Computed values

trigonal Cd7HgSe7Te [P3m1], neutral Hg-on-Se antisite (site 6 of 7), vs. pure elements, 48 atoms/cell; DFT-PBEsol (remark: doubtful); defect formation enthalpy ΔH_f: 2.95 eV
hexagonal BaHfAs2(11-20) [P63/mmc], 6.0-Å-thick slab; DFT-r2SCAN; average DOS within approximately ±0.2 eV of the Fermi level: 0.461 states/eV per atom